| compound | case | functional | remark | total energy relative to the ferroelectric orthorhombic phase (Pca21) [meV per formula unit] |
|---|---|---|---|---|
| monoclinic (P21/c) Hf₀.₅Zr₀.₅O₂ with La on 6.25% and Y on 6.25% of cation sites and compensating vacancies on 3.12% of O sites | fully relaxed, single Hf₁₄Zr₁₄La₂Y₂O₆₂ SQS | LDA | not checked against measurements | -6.9 |
| antipolar Pbca-Hf₀.₅Zr₀.₅O₂ with 6.25% of the host cations replaced by lanthanum and 1.56% of the oxygen sites left vacant to compensate | fully relaxed, single Hf₁₅Zr₁₅La₂O₆₃ SQS | LDA | not checked against measurements | -9.2 |
| tetragonal (P42/nmc) ZrO2 with Lu on 12.5% of the cation sites and compensating vacancies on 3.12% of the O sites | stress-free, one quasi-random Zr28Lu4O62 cell | r²SCAN | the same calculation in r2SCAN+rVV10 missed its lab check | -24.9 |
| antipolar Pbca Hf₀.₅Zr₀.₅O₂ co-doped with 3.12% La and 3.12% Al on the cation sublattice and charge-compensated by 1.56% vacancies on the O sublattice | fully relaxed, single Hf₁₅Zr₁₅LaAlO₆₃ SQS | PBEsol | not checked against measurements | -16.0 |
| Pbca-Hf₀.₂₅Zr₀.₇₅O₂ (antipolar orthorhombic polymorph) | fully relaxed, single Zr₂₄Hf₈O₆₄ SQS | PBEsol | not checked against measurements | -12.6 |
| barium-doped tetragonal ZrO₂ (space group P42/nmc) with Ba on 6.25% of its cation sites and compensating vacancies on 3.12% of its O sites | fully relaxed, single Zr₃₀Ba₂O₆₂ SQS | LDA | the same calculation in r2SCAN+rVV10 missed its lab check; the tetragonal cell is distorted, and is tetragonal only on average | -23.6 |
| cobalt-doped tetragonal ZrO₂ (space group P42/nmc) with Co on 3.12% of its cation sites and compensating vacancies on 1.56% of its O sites | fully relaxed, single Zr₃₁CoO₆₃ SQS | PBEsol | the same calculation in r2SCAN+rVV10 missed its lab check | 15.4 |
| t-Hf₀.₅Zr₀.₅O₂ (space group P42/nmc) co-doped with 12.5% La and 6.25% Si on cation sites plus 3.12% compensating V_O per O site | fully relaxed, single Hf₁₃Zr₁₃La₄Si₂O₆₂ SQS | PBEsol | the same calculation in r2SCAN+rVV10 missed its lab check; the tetragonal cell is distorted, and is tetragonal only on average | -51.1 |
| Al-doped m-ZrO₂ (P21/c), 12.5 cat% Al, with 3.12% compensating O vacancies | fully relaxed, single Zr₂₈Al₄O₆₂ SQS | HSE06 on r2SCAN+rVV10 geometries | not checked against measurements; the polar phase is strongly distorted | -33.3 |
| bismuth-doped tetragonal Hf₀.₅Zr₀.₅O₂ (space group P42/nmc) with Bi on 12.5% of its cation sites and compensating vacancies on 3.12% of its O sites | fully relaxed, single Hf₁₄Zr₁₄Bi₄O₆₂ SQS | r²SCAN | the same calculation in r2SCAN+rVV10 missed its lab check; the tetragonal cell is distorted, and is tetragonal only on average | -6.0 |
| monoclinic (P21/c) Hf₀.₅Zr₀.₅O₂ with Gd on 6.25% and Ge on 3.12% of cation sites and compensating vacancies on 1.56% of O sites | fully relaxed, single Zr₁₅Hf₁₄Gd₂GeO₆₃ SQS | r2SCAN+rVV10 | not checked against measurements | -24.4 |
| Ce-doped tetragonal ZrO₂ (P42/nmc, 12.5% cation substitution) with dopants sequentially filling adjacent cation planes perpendicular to the a axis of the polar phase | relaxed lattice, Zr₂₈Ce₄O₆₄ simulation cell | LDA | the same calculation in r2SCAN+rVV10 missed its lab check | -14.3 |
| antipolar orthorhombic (Pbca) ZrO2 with Ga on 12.5% of the cation sites and F on 6.25% of the anion sites | stress-free, one quasi-random Zr28Ga4O60F4 cell | r²SCAN | not checked against measurements | 19.1 |
| Zr-doped monoclinic HfO₂ (P21/c) with 50% of cation sites substituted | fully relaxed, single Hf₁₆Zr₁₆O₆₄ SQS | LDA | not checked against measurements | -44.2 |
| tetragonal (P42/nmc) ZrO2 with Ge on 6.25% of the cation sites and uncompensated vacancies on 3.12% of the O sites | stress-free, one quasi-random Zr30Ge2O62 cell | HSE06 on r2SCAN+rVV10 geometries | the same calculation in r2SCAN+rVV10 missed its lab check | -5.9 |
| tetragonal (P42/nmc) HfO2 with Y on 6.25% of the cation sites and compensating vacancies on 1.56% of the O sites | stress-free, one quasi-random Hf30Y2O63 cell | r²SCAN | the same calculation in r2SCAN+rVV10 missed its lab check; the tetragonal cell has distorted in this method | 42.1 |
| antipolar Pbca-HfO₂ with 18.8% of the host cations replaced by aluminum and 4.69% of the oxygen sites left vacant to compensate | fully relaxed, single Hf₂₆Al₆O₆₁ SQS | r2SCAN+rVV10 | not checked against measurements; the polar phase is strongly distorted | -11.6 |
| antipolar Pbca phase of ZrO₂ with Al and Ta substituted on 3.12% and 3.12% of the cation sites, respectively | fully relaxed, single Zr₃₀AlTaO₆₄ SQS | LDA | not checked against measurements | -9.4 |
| P21/c ZrO₂ with 3.12% of the cations replaced by In and 3.12% by Nb | fully relaxed, single Zr₃₀InNbO₆₄ SQS | r²SCAN | not checked against measurements | -47.4 |
| antipolar ZrO₂ (orthorhombic, Pbca, No. 61) with site occupancies of 3.12% Ga (cation) and 1.56% F (anion) | fully relaxed, single Zr₃₁GaO₆₃F SQS | HSE06 on r2SCAN+rVV10 geometries | not checked against measurements | -0.2 |
| monoclinic (P21/c) HfO₂ with La on 12.5% and Ce on 6.25% of cation sites and compensating vacancies on 3.12% of O sites | fully relaxed, single Hf₂₆La₄Ce₂O₆₂ SQS | PBEsol | not checked against measurements; the polar phase is strongly distorted | 26.6 |
| Si:HfO₂ in the antipolar Pbca phase, 6.25 cation% Si | fully relaxed, single Hf₃₀Si₂O₆₄ SQS | r2SCAN+rVV10 | not checked against measurements | 11.7 |
| tetragonal (P42/nmc) HfO2 with Ba on 9.38% of the cation sites and compensating vacancies on 4.69% of the O sites | stress-free, one quasi-random Hf29Ba3O61 cell | LDA | the same calculation in r2SCAN+rVV10 missed its lab check; a more distorted form of the stress-free polar phase is lower; the tetragonal cell is distorted, and is tetragonal only on average | -72.0 |
| antipolar orthorhombic (Pbca) HfO2 with Zr on 75% of the cation sites, with the dopants filling adjacent cation planes in turn, normal to the polar phase's a axis | relaxed lattice, Zr₂₄Hf₈O₆₄ simulation cell | r2SCAN+rVV10 | not checked against measurements | -15.5 |
| P42/nmc-phase Hf₀.₅Zr₀.₅O₂ whose cation sites are 6.25% V and whose anion sites are 3.12% N | fully relaxed, single Hf₁₅Zr₁₅V₂O₆₂N₂ SQS | LDA | the same calculation in r2SCAN+rVV10 missed its lab check | 16.3 |
| monoclinic (P21/c) ZrO2 with Fe on 18.8% of the cation sites and compensating vacancies on 4.69% of the O sites | stress-free, one quasi-random Zr26Fe6O61 cell | HSE06 on r2SCAN+rVV10 geometries | not checked against measurements; an electronic state is unsure | -82.3 |
| scandium-doped tetragonal HfO₂ (space group P42/nmc) with Sc on 18.8% of its cation sites and compensating vacancies on 4.69% of its O sites | fully relaxed, single Hf₂₆Sc₆O₆₁ SQS | HSE06 on r2SCAN+rVV10 geometries | the same calculation in r2SCAN+rVV10 missed its lab check; the polar phase is strongly distorted; a more distorted form of the stress-free polar phase is lower; the tetragonal cell is distorted, and is tetragonal only on average; nearer to cubic than to tetragonal | -31.9 |
| tetragonal (P42/nmc) ZrO2 with Ga on 6.25% of the cation sites, Sc on 6.25% of the cation sites and compensating vacancies on 3.12% of the O sites | stress-free, one quasi-random Zr28Ga2Sc2O62 cell | HSE06 on r2SCAN+rVV10 geometries | the same calculation in r2SCAN+rVV10 missed its lab check; the polar phase is strongly distorted | -21.8 |
| t-ZrO₂ (space group P42/nmc) co-doped with 3.12% Ga and 3.12% Sc on cation sites plus 1.56% compensating V_O per O site | fully relaxed, single Zr₃₀GaScO₆₃ SQS | PBEsol | the same calculation in r2SCAN+rVV10 missed its lab check | 2.5 |
| non-polar orthorhombic (Pbcn) HfO2 with Ce on 12.5% of the cation sites, with the dopants filling adjacent cation planes in turn, normal to the polar phase's a axis | relaxed lattice, Hf₂₈Ce₄O₆₄ simulation cell | HSE06 on r2SCAN+rVV10 geometries | not checked against measurements | 9.3 |
| Mn-doped m-HfO₂ (P21/c), 6.25 cat% Mn, with 3.12% compensating O vacancies | fully relaxed, single Hf₃₀Mn₂O₆₂ SQS | LDA | not checked against measurements | -45.6 |
| antipolar orthorhombic (Pbca) HfO2 with Nd on 6.25% of the cation sites and compensating vacancies on 1.56% of the O sites | stress-free, one quasi-random Hf30Nd2O63 cell | LDA | not checked against measurements | -9.6 |